Compound	Space group	Method	Shortest Os–neighbor distance in the first coordination shell [Å]	Longest Os–X distance (X = first-shell neighbor) [Å]
Ca2Os2Ge2C	No. 12	r2SCAN	1.867	1.867